- PtSeTe [P-3m1], (10-10) surface, 10.2 Å film: PBEsol surface energy 0.68 J/m2